Calculated properties

DFT-r2SCAN run on regular Si-Si bond with added 2 F near the interface of SiO2 on Si(001) (model 2), 1.9 Å from interface 1 on the Si side (remark: one site in one model; not checked against measurements) finished: binding energy (positive if bound) relative to 2 separate atoms of interstitial F 7.2 Å into the Si (Fermi level at the VBM of Si) = 3.82 eV, binding energy (positive if bound) relative to 2 separate atoms of interstitial F 7.2 Å into the Si (Fermi level at mid-gap of Si) = 4.58 eV, binding energy (positive if bound) relative to 2 separate atoms of interstitial F 7.2 Å into the Si (Fermi level at the CBM of Si) = 4.35 eV